DFT-HSE06 predicts that HfSSe (P3m1) (+1.5% biaxial strain in the (0001) plane, other dimensions held) has a calculated band gap of 1.45 eV.

HSE06+D3(BJ)-ATM gives rhombohedral Y2ScInN4 (#166) a calculated band gap of 1.86 eV.